Simulation summary

isolated neutral Sc–I diatomic system, lowest electronic state found, relative to the separate atoms by scalar-relativistic MP2 (remark: not checked against measurements) => interaction energy at a separation of 1.3 Å 58.32 eV, interaction energy at a separation of 1.4 Å 40.50 eV, interaction energy at a separation of 1.5 Å 27.58 eV, interaction energy at a separation of 1.6 Å 17.87 eV, interaction energy at a separation of 1.8 Å 6.168 eV, interaction energy at a separation of 2 Å 0.433 eV
amorphous ternary oxide containing indium and gallium in a mole ratio of 1 to 1, In atom (neighbours O at 2.04, 2.05, 2.11 and 2.14 Å; nearest metal Ga at 3.35 Å; 4.82 Å from the defect) at an O vacancy (charge +1; the missing O was bonded to 3 Ga; nearest metals Ga at 1.9 Å, Ga at 2.1 Å, Ga at 2.3 Å, Ga at 3.3 Å and In at 3.4 Å) by LAK on r2SCAN geometries (remark: a learned potential made the glass; the structure isn't a minimum in HSE06; it may ionize in a larger cell; this form is never the stable one in HSE06) => N_s↑ − N_s↓ in the atom's PAW sphere 0.004 electrons, p-electron spin moment of the atom within its PAW sphere 0.002 electrons, local d spin magnetization in the PAW sphere 0.001 electrons
heavily doped InGaZnO4 (R3m) in which 3.1×10²¹ tungsten atoms per cm³ replace 25% of the gallium atoms, crystal with Ga and Zn in separate layers, periodic array of neutral dopants, at the undoped r2SCAN lattice, site symmetry m, no spin-orbit coupling by r2SCAN meta-GGA (remark: not checked against measurements) => theoretical host E_g without dopants 1.748 eV
wurtzite GaN in P63mc, Pt on Ga's site, net spin 1 μB at charge +2 and 2 μB at charge +1 by r2SCAN meta-GGA (remark: this method missed its lab check) => (2+/+) CTL above the VBM 0.08 eV, (2+/+) CTL below the CBM 2.28 eV
TiB2/o-Hf0.5Zr0.5O2/TiB2 stack in short circuit ((001)-oriented Pca2_1 film, Ti-terminated (0001) electrodes), 8 cation planes thick, ordered alloy, AlB2-type TiB2 strained to fit the film, abrupt single-domain model, polarization counted from cubic fluorite by TASK on r2SCAN+rVV10 geometries (remark: not checked against measurements; a band edge is near the Fermi level in r2SCAN+rVV10, so carriers may spill into the film) => out-of-plane electric field E_z inside the film (negative if antiparallel to P) -5.1 MV/cm
single Al interstitial in amorphous SiO2 containing one OH group for every six Si atoms, charge +2, mean over cells' lowest sites by r2SCAN meta-GGA (remark: this method missed its lab check; the glass is a bond-switching model) => d_min(Al–X), X = any neighbouring atom 1.81 Å
SiH2(NHtBu)2 adsorbed on 4H-SiC(0001), with one OH on each top Si atom, coverage 0.56 per nm², intact by r2SCAN+rVV10 (remark: an idealized termination) => smallest H-acceptor separation among adsorbate-donated N-H···O hydrogen bonds 2.29 Å
a Ga dangling bond (backed by two As and one O) with added H near the interface of Al2O3 on cation-terminated In0.5Ga0.5As(001), 0.3 Å into the In0.5Ga0.5As from interface 2, the lower cation-terminated (001) face of In0.5Ga0.5As against Al2O3 by HSE06 hybrid DFT (remark: one site in one model; shallow levels aren't counted; a lower structure may be missing) => stable charge state q for E_F anywhere in the In0.5Ga0.5As band gap 0.00 e